Computed values

crystal & space group & functional & Fermi velocity [10⁵ m/s] \\
\hline
TiNi3-type ThPd3 & - & r2SCAN & 5.52 \\
MgZn2-type ZrTc2 & - & r2SCAN & 3.36 \\
Ta6NbAl & #166 & r2SCAN & 4.33 \\
Ca3Pd & #62 & r2SCAN & 3.84 \\